First-principles data

Compound	Space group	Case	Functional	Result
La6MoO12	R-3, rhombohedral	-	DFT-r2SCAN	isotropic average of the static dielectric tensor 31.2; average polar phonon energy 65 meV; average phonon energy 35 meV
monoclinic Cu2SiS3	-	-	DFT-r2SCAN	elastic constant C46 -12.7 GPa
Pb3Zr2TiO9	Cm, monoclinic	mobile holes (h⁺)	HSE06 with spin–orbit coupling	S at carrier concentration 1e+18 cm⁻³ and T = 600 K 589 uV/K; S at carrier concentration 1e+19 cm⁻³ and T = 600 K 394 uV/K; S at carrier concentration 1e+20 cm⁻³ and T = 600 K 218 uV/K; S at carrier concentration 1e+21 cm⁻³ and T = 600 K 93 uV/K
KNaO	P4/nmm, tetragonal	-	DFT-r2SCAN	ΔH_f -1.26 eV per atom